the reaction Co(iPr-dad)2(g) + SiH4(g) → CoSi(s) + 2 CH3CH(CH3)NCCHNC(CH3)CH3(g) + 4 H2(g) (iPr-dad: 1,4-diisopropyl-1,4-diazabutadiene) was studied in r2SCAN+rVV10//rev-vdW-DF2 (remark: this method missed its lab check, putting depositions too far uphill), where its electronic reaction energy equals 3.12 eV, its reaction free energy with each gas at 1 bar (200 °C) equals -0.36 eV, its reaction free energy with each gas at 1 bar (300 °C) equals -0.96 eV and its reaction free energy with each gas at 1 bar (400 °C) equals -1.57 eV.
Within DFT (LDA), polar orthorhombic (Pca21) ZrO2 with Sc on 6.25% of the cation sites and Ta on 6.25% of the cation sites (stress-free, one quasi-random Zr28Sc2Ta2O64 cell) is found to have a mean static permittivity (at fixed strain) of 24.7, a static permittivity along the long axis a (at fixed strain) of 21.5, a static permittivity along b (at fixed strain) of 27.0 and a static permittivity along the polar axis c (at fixed strain) of 25.6.
Si-doped wurtzite Al0.75Sc0.25N with Si on 6.25% of cation sites and charge-compensating vacancies on 2.08% of cation sites ((0001) film, -2% epitaxial strain, one Al32Sc12Si3N48 SQS supercell) was studied in r2SCAN+rVV10 (remark: this method missed its lab check), where its electromechanical coupling kt² equals 8.8 %.
Within hybrid DFT (HSE06), a H interstitial defect complexed with a H interstitial defect in wurtzite GaN (energetically preferred configuration in each charge state) (remark: the pair may not be bound; not checked against measurements) is found to have a change in formation energy at a hydrostatic volume change of -1.5% (charge +2, Fermi level at the valence band top) of 227 meV, a change in formation energy at a hydrostatic volume change of +1.5% (charge +2, Fermi level at the valence band top) of -225 meV, a change in formation energy at -2% biaxial strain in the (001) plane (charge +2, Fermi level at the valence band top) of 528 meV, a change in formation energy at +2% biaxial strain in the (001) plane (charge +2, Fermi level at the valence band top) of -219 meV, a change in formation energy at -1% strain under uniaxial stress along [100] in the most favourable orientation (charge +2, Fermi level at the valence band top) of 153 meV and a change in formation energy at +1% strain under uniaxial stress along [100] in the most favourable orientation (charge +2, Fermi level at the valence band top) of -30 meV.
Si on S's site in 2H-MoS2 (P63/mmc) (with the pure elements as reservoirs) was studied in r2SCAN+rVV10 with HSE06 band edges (remark: not checked against measurements), where its formation energy with Fermi level in mid gap equals 3.21 eV and its most stable charge with Fermi level in mid gap equals -1 e.
hcp Ru(10-10) with 16.3 O atoms per nm², deposited at random and annealed (mean of 2 samples, cut with its top layer 0.78 Å above the next, 92 Å² surface cell) was studied in r2SCAN + Boltzmann transport (remark: this method missed its lab check), where its diffuseness 1 - p of electron scattering (share of drift momentum lost, 0 if specular) equals 0.775, its added resistivity times thickness per surface of a thick film (averaged over current directions) equals 5.24 μΩ cm nm, its added resistivity times thickness per surface of a thick film (current along [1-210]) equals 7.06 μΩ cm nm and its added resistivity times thickness per surface of a thick film (current along [0001]) equals 3.44 μΩ cm nm.
Within r2SCAN+rVV10//rev-vdW-DF2, O13 V6 (C2/m, monoclinic) (remark: not checked against measurements; its phonons are doubtful; open d shells are described poorly without a U) is found to have a harmonic enthalpy of formation at 298 K (from solid V and O2 gas at 1 bar) of -2.624 eV/atom.
the appearance of I⁺ from gaseous AsOI under electron impact (co-products: AsO + 2 e⁻) was studied in r2SCAN-D4//ωB97X-D3(BJ) (remark: not checked against measurements), where its thermochemical threshold energy at 0 K equals 12.72 eV.
Within rev-vdW-DF2, Ni(111) with adsorbed CH3CH2CH2CH is found to have a shortest bond from adsorbate C to surface Ni of 1.91 Å, a shortest bond from adsorbate H to surface Ni of 1.65 Å, a C-H bond length within the adsorbate of 1.19 Å and a longest C-C bond length within the adsorbate of 1.54 Å.
Within r2SCAN+rVV10, a free-standing Hf0.5Zr0.5O2 slab (parent phase: monoclinic P21/c, orientation: (-101), cation layers: 6) (Hf planes alternating with Zr planes, no capping or adsorbates) (remark: not checked against measurements) is found to have a surface stress along the cell's 5.21 Å edge (positive if tensile) of -3.73 N/m, a surface stress perpendicular to the cell's 5.21 Å edge (positive if tensile) of 1.47 N/m and a magnitude of the shear surface stress along the cell's 5.21 Å edge of 0.02 N/m.
the sublimation Ga2(C8H15N2)2(Et)4(s) → Ga2(C8H15N2)2(Et)4(g) (C8H15N2 has SMILES CCC(C)N=C1CCC[N-]1) (hypothetical P21/c molecular crystal with 2 formula units in the primitive cell, packing taken from the Al analog) was studied in r2SCAN+rVV10//rev-vdW-DF2 (remark: the same calculation in rev-vdW-DF2 missed its lab check on differences between like compounds), where its static sublimation energy (no vibrations) equals 167.2 kJ/mol and its sublimation enthalpy at 298 K equals 164.4 kJ/mol.
the gas-phase reaction HfCl2(OiPr)2 → HfCl(OiPr)2 + Cl was studied in a collision-limit estimate on r2SCAN-D4//PBE0-D3(BJ) (remark: not checked against measurements), where its log10 of an upper bound on the high-pressure rate constant in s⁻¹ (200 °C) equals -39.8, its log10 of an upper bound on the high-pressure rate constant in s⁻¹ (300 °C) equals -29.9 and its log10 of an upper bound on the high-pressure rate constant in s⁻¹ (400 °C) equals -23.0.
The reaction IMe → C5H7N2* + H* (by C-H scission; IMe = 1,3-dimethylimidazol-2-ylidene) on bare Mo(110) (1.12 nm² cell) was studied in rev-vdW-DF2//r2SCAN+rVV10 (remark: not checked against measurements), where its reaction energy (from the separated reactants to the adsorbed products, with the surface annealed) equals -3.69 eV.
O on N's site at the I1 stacking fault on (0001) in AlN (P63mc) (charge +1) was studied in DFT (r2SCAN), where its Bader charge of O (on the site nearest the fault plane) equals -1.79 e, its distance from O to its nearest atom (on the site nearest the fault plane) equals 1.955 Å, its Bader charge of O (far from the fault) equals -1.80 e and its distance from O to its nearest atom (far from the fault) equals 1.955 Å.
an isolated neutral Ar–Ta atom pair (pair potential normalized to the Coulomb repulsion of the bare nuclei, lowest electronic state obtained) was studied in scalar-relativistic r2SCAN (remark: not checked against measurements; lacks spin-orbit coupling, which matters here), where its screening function (2.8 Å apart) equals 2.54e-05, its screening function (3 Å apart) equals 1.61e-05, its screening function (3.25 Å apart) equals 8.85e-06 and its screening function (3.5 Å apart) equals 4.3e-06.
An O atom (bonded to 1 Ga and 3 Zn at 1.96 to 2.02 Å) in amorphous Ga-Zn oxide (Ga:Zn = 2:1) (defect-free, quenched sample 2) was studied in r2SCAN with semicore states (remark: such values missed their lab check; a learned potential made the glass), where its quadrupole coupling C_Q of ¹⁷O equals 3.29 MHz.
A H interstitial defect in 4H-SiC (P63mc, hexagonal) (energetically preferred configuration in each charge state) was studied in hybrid DFT (HSE06) (remark: not checked against measurements), where its transition level above the valence band top at a hydrostatic volume change of -1.5% (+1/-1) equals 1.780 eV, its transition level above the valence band top at a hydrostatic volume change of +1.5% (+1/-1) equals 1.764 eV, its transition level above the valence band top at -2% biaxial strain in the (001) plane (+1/-1) equals 1.712 eV, its transition level above the valence band top at +2% biaxial strain in the (001) plane (+1/-1) equals 1.656 eV, its transition level above the valence band top at -1% strain under uniaxial stress along [100] in the most favourable orientation (+1/-1) equals 1.719 eV and its transition level above the valence band top at +1% strain under uniaxial stress along [100] in the most favourable orientation (+1/-1) equals 1.751 eV.
Within transition-state theory on PBEsol with r2SCAN+rVV10's prefactor, a single Mo adatom at a triangular-microfacet step edge (B step) on the (111) face of Cu (remark: the same calculation in r2SCAN+rVV10 missed its lab check on barriers; the adatom is metastable, as it's lower once it enters or rearranges the surface) is found to have a rate per path of descending the step by a hop (25 °C) of 1.3 s⁻¹, a rate per path of descending the step by a hop (100 °C) of 330 s⁻¹, a rate per path of descending the step by a hop (250 °C) of 190000 s⁻¹ and a rate per path of descending the step by a hop (400 °C) of 6.3e+06 s⁻¹.
An In atom (with a share of the trapped electrons; neighbours O at 2.08, 2.16, 2.35 and 2.42 Å; nearest metal Ga at 2.67 Å; 1.68 Å from the defect) at an O vacancy (charge 0; the missing O was bonded to 1 In and 1 Ga; nearest metals Ga at 1.6 Å, In at 1.7 Å, Ga at 2.8 Å, Zn at 3.0 Å and Ga at 3.7 Å) in amorphous In-Ga-Zn oxide (In:Ga:Zn = 1:4:1) was studied in DFT (r2SCAN) (remark: not checked against measurements; a learned potential made the glass; with the core hole its sign may differ), where its initial-state In 1s binding-energy shift (relative to its element's mean in the defect-free film) equals 0.16 eV and its initial-state In 1s binding-energy shift (relative to the same atom without the defect) equals 0.47 eV.
Within r2SCAN+rVV10 on rescaled r2SCAN geometries, the bound vacancy–oxygen pair in Rh (Fm-3m, cubic) (equilibrated vacancies, P_H2O = P_H2 = 1 bar, provided no compound phase forms) (remark: not checked against measurements) is found to have a log10 of the solubility in O atoms per host atom (100 °C) of -50.7, a log10 of the solubility in O atoms per host atom (400 °C) of -28.6 and a log10 of the solubility in O atoms per host atom (800 °C) of -18.2.
H_i in low-density a-InGaZnO4 (ρ = 5.53 g/cm³) (mean across O sites with 3 Ga in the first coordination shell) was studied in DFT (r2SCAN) (remark: a learned potential made the glass; not checked against measurements), where its energy relative to the average O site (charge +1) equals 0.14 eV.
Within rev-vdW-DF2, an ordered monolayer of the alkene C13H26 (Si-H* + R-CH=CH2 → Si-CH2CH2R*, R = undecyl) on Si(100)-(2×1), with one H on each dimer atom (3.38 molecules per nm², 2 per cell) (remark: this kind of calculation missed its lab check; such changes were mostly too negative) is found to have a change in work function on coating (the step in the vacuum level, with no band bending) of -0.62 eV.
the reaction Al(Me-amd)Cl2* → AlCl2* + Me-amd* on Al-terminated RuAl(100) (Me-amd: N,N'-dimethylacetamidinate) was studied in optB88-vdW//rev-vdW-DF2 (remark: the same calculation in rev-vdW-DF2 missed its lab check), where its activation barrier from the adsorbed reactant equals 1.45 eV and its energy of the transition state relative to the gas-phase reactant equals -1.00 eV.
One Ar atom in hydrogen-free silicon oxycarbide glass with 9 atomic percent carbon (simulated as Si42C10O64) (one amorphous cell, at its Si6C1O5 ring bottleneck, nearest atom 1.79 Å from the center in the gas-free matrix, minimum penetrant–matrix distance Ar–O 2.44 Å) was studied in r2SCAN+rVV10 (remark: not checked against measurements; the glass is a bond-switching model), where its barrier to permeation (highest point of the easiest path through the glass, relative to the free gas) equals 3.07 eV, its barrier to diffusion (highest point of the easiest path through the glass, relative to the lowest site) equals 3.36 eV and its zero-point correction to the barrier to permeation equals 0.04 eV.